CH3C/Rh(211) by rev-vdW-DF2 (remark: this method missed its lab check) → formation energy w.r.t. CH4(g) + H2(g) 0.93 eV
N2H4/NiSi(010), clean surface, Pnma setting (b shortest), coverage 0.89 per nm², intact by rev-vdW-DF2 (remark: not checked against measurements; the thin slab distorts; the surface is metastable, as it has a lower form; at best metastable, as a reacted form is lower in r2SCAN+rVV10) → adsorption energy, negative when adsorption is favourable -1.39 eV
reaction Rh(acac)* → Rh(CH3C(O)CC(CH3)O)* + H* on Al/Rh-terminated RhAl(110), acac: acetylacetonate by harmonic transition-state theory on rev-vdW-DF2 (remark: this method missed its lab check on barriers) → log10 of the forward rate constant in s⁻¹ at 200 °C 7.3, log10 of the forward rate constant in s⁻¹ at 300 °C 8.3, log10 of the forward rate constant in s⁻¹ at 400 °C 9.0, log10 k_b (s⁻¹ per site, unit coverages) at 300 °C 7.4
monoclinic HfO2 in P2_1/c, F replacing O neighboring the H interstitial, on the O site with 4 Hf neighbours at a mean 2.20 Å, net spin 1 μB at charge -1 and 0 μB at charge -2, in a metastable form at charge -1 by HISS (remark: it has rearranged away from the named sites; one charge is never the lowest (negative U); such values missed their lab check) → vertical optical ionization energy, electron to the conduction band, initial charge state -2 1.66 eV
TiF4 adsorbed on bare Mo(110), coverage 0.89 per nm², intact by r2SCAN+rVV10 → adsorbate net charge from Bader analysis -0.90 e, adsorbate-induced work-function shift, Δφ 0.38 eV
single Cu atom adsorbed on the Ir(111) surface at 1/4 ML S coverage by transition-state theory on PBEsol with r2SCAN+rVV10's prefactor (remark: not checked against measurements; the added element's arrangement is assumed) → single-path hopping rate in the most favorable direction at 25 °C 2.1e+07 s⁻¹, single-path hopping rate in the most favorable direction at 100 °C 2e+08 s⁻¹, single-path hopping rate in the most favorable direction at 250 °C 2.6e+09 s⁻¹, single-path hopping rate in the most favorable direction at 400 °C 1.1e+10 s⁻¹
the aqueous cleavage of the Zr-O bond of Zr(OH)2F-OZr(OH)3 (a cluster model of ZrO2) by HF with H3O⁺, 3 further explicit waters, etchant at 1 mol/L, its parts already together, a path on which the metal first binds the new group by ωB97M-V/SMD//B3LYP-D4 (remark: this method missed its lab check; includes the metal's uptake of water; the metal may hold too few waters; forms with a further bridge, which can be much lower, were left out) → Gibbs free energy of association of the separated reactants into the reactant complex at 25 °C -112.2 kJ mol⁻¹, Gibbs free energy of the first transition state (Zr-F bond formation) relative to the separated reactants at 25 °C -95.7 kJ mol⁻¹, G(first intermediate) − G(separated reactants) at 25 °C (intermediate with the bond intact and a new non-water group on the metal) -174.7 kJ mol⁻¹, ΔG‡ of TS2 (2 H transfers) measured from the separated reactants at 25 °C -116.6 kJ mol⁻¹, Gibbs free energy of the second intermediate (bond intact, new non-water ligand on the metal) relative to the separated reactants at 25 °C -183.1 kJ mol⁻¹, G(INT3) − G(separated reactants) at 25 °C with the bond intact and a new non-water group bound to the metal -130.3 kJ mol⁻¹
wurtzite AlN co-doped with Zn (33.3% of cation sites) and Ta (16.7% of cation sites), stress-free, one quasi-random Al24Zn16Ta8N48 cell, single domain by r2SCAN+rVV10 (remark: linear only in small strains) → clamped-ion contribution to the piezoelectric constant e33 -0.67 C m⁻², e33 − e33^(0), with e33^(0) the clamped-ion term 3.67 C m⁻², unrelaxed-ion elastic constant C33 419 GPa
TMI on a clean Ti(0001) surface, coverage 0.84 per nm², intact by rev-vdW-DF2 (remark: the same calculation in r2SCAN+rVV10 missed its lab check; the program warned about an electronic state; partly dissociated, with a bond stretched by over 18%; may include a change of the slab's magnetic state; at best metastable, as a reacted form is lower in r2SCAN+rVV10) → adsorption energy, negative when adsorption is favourable -2.60 eV
diamond-cubic Ge, As interstitial, charge -1 by r2SCAN (remark: rough, as an atom is too loosely held to be harmonic) → As–Ge stretching force constant for the 2 nearest Ge neighbors 8.4 eV/Å², As–Ge stretching force constant for the 3rd nearest Ge atom 8.0 eV/Å², k_stretch(As–Ge) for the 4th nearest Ge 1.1 eV/Å², k_stretch(As–Ge) for the 5th nearest Ge 1.2 eV/Å², k_stretch(As–Ge) for the 6th nearest Ge 1.5 eV/Å²
Ag in Fm-3m, F trapped at a vacancy, vacancies in equilibrium, under 1 bar of F2, if no compound forms by PBEsol on rescaled r2SCAN geometries (remark: not checked against measurements; it has a very soft mode at the vacancy, so its vibrations are rough; beyond the dilute limit, so only a formal value) → common logarithm of the equilibrium F-to-host atom ratio in solid solution at 100 °C 15.6, common logarithm of the equilibrium F-to-host atom ratio in solid solution at 400 °C 8.0, common logarithm of the equilibrium F-to-host atom ratio in solid solution at 800 °C 4.6
the gas-phase dissociative electron attachment e⁻ + InFCl2 → InCl2⁻ + F by ωB97M-V//ωB97X-D3(BJ) (remark: not checked against measurements) → 0 K thermochemical threshold energy 1.18 eV
Al-Sc compound Al3Sc, close-packed ledge of type A, with a fourfold microfacet, on (111)-oriented surfaces, L12 structure, unreconstructed, one layer high, from the vicinal (112) surface with terraces 6.7 Å wide, lowest-energy edge termination in PBEsol at midway chemical potentials, whose least coordinated atom is Sc with 7 neighbours, with 0.33 more Sc atoms per period than the crystal and its terraces would have by r2SCAN+rVV10 on rescaled PBEsol geometries (remark: such dipoles came out smaller than the few measured ones) → step-edge dipole p_step per unit cell along the step (positive if the work function drops) 0.534 D
the reaction Ru(PF3)5* → Ru(PF3)4* + PF3* on Ru(0001) precovered with 2.5 I per nm², 1.59 nm² cell by harmonic transition-state theory on RPBE//rev-vdW-DF2 (remark: the layer has a lower arrangement that the search missed; the search may have missed a lower arrangement of the layer; the saddle is mainly another motion than the bond's breaking; may be too fast, as any rise to the separated fragments isn't counted; a reactant or product has no intact minimum; further bonds break past the saddle) → log10(s_r) at 300 °C, with s_r the reactive sticking coefficient without blocking by the layer -26.0
amorphous InGaZnO4 generated with a cooling rate of 270 K/ps, In atom (neighbours O at 2.01, 2.13, 2.15 and 2.20 Å; H at 1.88 Å; nearest metal Ga at 3.07 Å; 1.88 Å from the defect) at an O vacancy holding one H (charge -1; as H on metal; the missing O was bonded to 2 In and 1 Zn; nearest metals In at 1.9 Å, In at 2.0 Å, In at 2.6 Å, Ga at 3.2 Å and Ga at 3.3 Å) by LAK on r2SCAN geometries (remark: such values missed their lab check, which had only other elements; a learned potential made the glass; metals trap two of the electrons, and in HSE06 such forms are almost never as stable as charge +1; includes a lasting rearrangement of the glass) → ¹¹⁵In quadrupole coupling C_Q (eQV_zz/h) -220 MHz, EFG tensor asymmetry 0.62
splitting of SiCl(g) into atomic silicon and atomic chlorine by r2SCAN-D4//ωB97X-D3(BJ) (remark: not checked against measurements) → bond cleavage energy at 0 K 4.45 eV
gaseous Co(CO)2(NO)(CNMe)⁻, doublet, anion of: dicarbonyl(methyl isocyanide)(nitrosyl)cobalt by ωB97X-D3(BJ) → smallest cobalt–carbon internuclear separation (central atom to ligand) 1.767 Å, longest center-to-ligand Co–C distance 1.832 Å, distance from the cobalt centre to a ligand nitrogen atom 1.832 Å, smallest carbon–cobalt–carbon angle 102 °, maximum C–Co–C valence angle 114 °, θ_min(C–Co–N) 109 °
surface-bound Mo(HF)NF2 on (001)-oriented, Mo/N-terminated beta-phase Mo2N by rev-vdW-DF2 → q_ads (Bader) -1.06 e, work function change upon adsorption at one adsorbate per 1.08 nm² 0.49 eV, highest adsorbate normal-mode frequency (harmonic approximation) 2528 cm^-1
amorphous In-Ga-Zn oxide (In:Ga:Zn = 3:1:2), O atom (bonded to 3 In and 1 Zn; 3.61 Å from the defect) at an O vacancy (charge 0; the missing O was bonded to 1 In and 3 Zn; nearest metals In at 1.7 Å, Zn at 2.0 Å, Zn at 2.3 Å, Zn at 2.5 Å and Zn at 3.4 Å) by LAK on r2SCAN geometries (remark: such values missed their lab check; a learned potential made the glass; it may ionize in a larger cell) → ¹⁷O quadrupole coupling constant (C_Q) 1.11 MHz
non-crystalline SiO2 with 4.1 surface OH groups per square nanometer, reaction O-H* + MoCl5 → O-MoCl4* + HCl at a full inhibitor layer of butylphosphonic acid (bound by BuPO3H2 + OH* → PC4H10O3* + H2O; 3.4 per nm²), less one molecule per cell,, 1.45 nm² cell, gas at 10 Pa by transition-state theory on optB88-vdW//r2SCAN+rVV10 (remark: not checked against measurements; from a constrained structure, not a true saddle; one patch of a glass that a learned potential made; the slab has a lower form; with estimated vibrations) → log10 of the surface reaction rate constant relative to the adsorbed state, k in s⁻¹, T = 400 °C -1.4
silylation channel of the gas-phase Co(CH2CHCH2)(CO)3 + SiH4 reaction leading to Co(SiH3)(CO)3 + CH3CHCH2 by ωB97X-D3(BJ) → S(TS) − S(separated reactants) at 298 K and 1 bar on the singlet spin surface -138.3 J/(mol K), zero-point energy correction to the activation enthalpy from separated reactants (singlet pathway) 4.1 kJ mol⁻¹
gaseous Zr(SiH3)(OMe)3, name: trimethoxo(silyl)zirconium by binary-encounter-Bethe (BEB) theory on Hartree-Fock orbitals with an ωB97M-V threshold (remark: not checked against measurements; Hartree-Fock's electronic state may differ from DFT's) → maximum total EI cross section 21.1 Å², E(σ_max) for electron-impact ionization 78 eV
gas-phase reaction InMe2(OAc) → InMe2 + OAc by a collision-limit estimate on ωB97M-V//PBE0-D3(BJ) (remark: not checked against measurements) → upper-bound log10 k(p→∞) at 200 °C, with k in s⁻¹ -30.9, upper-bound log10 k(p→∞) at 300 °C, with k in s⁻¹ -22.2, upper-bound log10 k(p→∞) at 400 °C, with k in s⁻¹ -16.0
diamond cubic Si in Fd-3m, substitutional Er, charge -1, Er relaxed off the site by r2SCAN (remark: rough, as an atom is too loosely held to be harmonic) → on-site IFC of Er (softest axis) 5.2 eV/Å², Er self-force constant in the principal direction of intermediate stiffness 5.2 eV/Å², on-site spring constant k_max of erbium in the direction of greatest stiffness 11.2 eV/Å²